Simulation summary

## Rb₂HgZnF₆ (#225)
PBEsol+D3 results
calculated smallest direct gap: 1.660 eV

## CdClI (#156)
rVV10 results
volume: 30.7 Å³/atom

## NbTaV (#74)
WC results
density of states within about 0.2 eV of the Fermi level: 1.307 states/eV per atom

## ZrIrP (P-62m)
PBEsol results
remark: without LO-TO splitting
highest zone-center phonon frequency: 373 cm-1

## InAlPAs (#160), -1% biaxial strain in the (0001) plane
PET-MAD-S 1.6 (machine-learned potential) results
volume: 23.9 Å³/atom

## HfTiCu (#129)
r2SCAN+SOC results
density of states within about 0.2 eV of the Fermi level: 0.501 states/eV per atom

## Mg₃ZrCu₄ (#229)
PBEsol results
volume: 15.7 Å³/atom

## SrPdH₄ (#71), +4.5% shear strain between [001] and [100]
HSEsol results
remark: without LO-TO splitting
highest zone-center phonon frequency: 1989 cm-1

## Lu2TaNbO8 (P2)
r2SCAN+D3(BJ) results
calculated band gap: 4.01 eV

## CsRbLi₂Sn₂S₄ (#8)
r²SCAN results
volume: 28.4 Å³/atom

## Al₃P₂As (#156)
PBEsol results
lowest optical phonon at the zone centre (negative if imaginary): 75.22 cm⁻¹
mean electronic relative permittivity: 8.675
long-wavelength refractive index (mean over directions): 2.945
birefringence (extraordinary less ordinary index): -0.003

## Mg₅ScPd₃Zn₃ (#44)
r²SCAN results
volume: 16.7 Å³/atom

## LiGeP (#160)
SCAN results
calculated band gap: 1.12 eV

## TaGaSCl4 (C2)
rVV10 results
lowest optical phonon at the zone centre (negative if imaginary): 20.66 cm⁻¹

## B₃As₂Sb (#44), -1.5% uniaxial strain along [010]
PBEsol results
lattice constant a: 3.484 Å
lattice constant b: 10.29 Å
lattice constant c: 4.954 Å
density: 5.683 g/cm³
mean distance to the nearest neighbour: 2.083 Å
shortest distance from B to its first shell of neighbours: 2.054 Å

## Hg₂SeTe (#160)
rVV10 results
volume: 27.9 Å³/atom

## hcp Ru (#194), -3% uniaxial strain along [11-20]
EAM (force field) results
lowest optical phonon at the zone centre (negative if imaginary): 132.2 cm⁻¹

## AuIn2Sn2Sb (R-3m)
HSE06 results
remark: doubtful
density of states within about 0.2 eV of the Fermi level: 0.365 states/eV per atom

## InO (#139)
RPA@r2SCAN results
formation energy: -1.53 eV/atom

## Ir₂Si (#225)
TM results
formation energy: -0.46 eV/atom

## InAl₄P₄As (#160), +2% uniaxial strain along [1-100]
r²SCAN results
lowest optical phonon at the zone centre (negative if imaginary): 51.45 cm⁻¹
mean electronic relative permittivity: 7.906
long-wavelength refractive index (mean over directions): 2.812

## Zr₂NbPd (#123)
PBEsol results
density of states within about 0.2 eV of the Fermi level: 0.790 states/eV per atom
mean Fermi velocity: 3.980 10⁵ m/s
shear modulus (Hill average): 44.12 GPa
Young's modulus (Hill average): 119.9 GPa
elastic constant C11: 185.1 GPa
elastic constant C12: 141.3 GPa

## Bi₄TeSe₅ (#8)
rVV10 results
remark: without LO-TO splitting
highest zone-center phonon frequency: 163 cm-1

## BaSrGe (F-43m)
r²SCAN results
calculated band gap: 0.36 eV

## beta-V₂O₅, +2.4% uniaxial strain along [100]
r2SCAN+D3(BJ) results
remark: doubtful
uniaxial stress, positive in tension: 3.377 GPa

## Y2NiCu (Amm2)
r²SCAN results
volume: 20.7 Å³/atom

## TiCoNiAl₃ (#139)
MACE-MPA-0 (machine-learned potential) results
shear modulus (Hill average): 83.39 GPa
Young's modulus (Hill average): 212.4 GPa
highest zone-centre vibration of the computed cell: 347.4 cm⁻¹
energy of mixing from TiNi2Al3 and TiCo2Al3 in the P4/mmm structure: 10.04 meV/atom
Poisson's ratio (Hill average): 0.274
longitudinal speed of sound in a polycrystal: 7.205 km/s

## CaIn2O4 (Cmcm)
PBEsol results
elastic Debye temperature: 462.4 K

## PtCu2Al (Pmm2)
RPA@r2SCAN results
formation energy: -0.45 eV/atom

## Ni₂Al (#36)
r²SCAN results
lowest optical phonon at the zone centre (negative if imaginary): 79.71 cm⁻¹

## Hf2SiGeO8 (C222)
r²SCAN results
formation energy: -2.90 eV/atom

## Ca₂CuB (#160)
mBEEF results
density of states within about 0.2 eV of the Fermi level: 0.641 states/eV per atom